PBE run on In2Ga3AlSb6 [P3m1], sheared by +1.5% between the [1-100] and [11-20] axes finished: calculated band gap = 0.0 eV
HSE06 run on Al3InP4 [Amm2], Imm2 order finished: calculated band gap = 2.1 eV
HSEsol run on Bi2Se3, nanosheet finished: calculated band gap = 1.4 eV
MS2 run on Ti2NbCo8Cu [Pmm2], (001) plane strained biaxially by +2% finished: calculated band gap = 0.0 eV